Computed values

Within a mean-field microkinetic model on r2SCAN+rVV10//rev-vdW-DF2 (worse than guessing on published processes), thermal ALD of CoSi2 on Si-terminated CoSi2(111) from Co(tmeda)Cl2, then Si2Cl6, then H2 (doses: 10 Pa for 2 s then 100 Pa for 10 s then 100 Pa for 10 s, with 5 s purges, tmeda: tetramethylethylenediamine) (remark: this model missed its lab check; growth from the precursor alone may be false; the precursor already loosens a ligand as it lands; the model has no sink for the precursor's carbon, so any that stays limits growth; some by-products' volatility is assumed; saturation is unsure, as dense layers rebuild the surface; no growth of CoSi2; that may be false, as this functional puts deposition too far uphill; not yet steady) is found to have a net GPC (Co, 200 °C) of 0.037 atoms/nm² and a net GPC (Si, 200 °C) of 0.00 atoms/nm².